DFT results

| Crystal | Case | Method | Remark | Reaction energy per added molecule from 0.7 to 1.3 per nm² [eV] | Reaction energy per added molecule from 1.3 to 2 per nm² [eV] |
|---|---|---|---|---|---|
| clean Cu(111) surface | inhibitor layer of (diethylamino)trimethylsilane (bound by SiMe3(NEt2) → SiC7H18N* + ½ H2), 1.48 nm² cell | rev-vdW-DF2//r²SCAN+rVV10 | r2SCAN+rVV10 missed its lab check on layers' densities and losses; the full layer is unfavourable at 200 °C and 100 Pa; this layer may not form | 0.17 | 0.50 |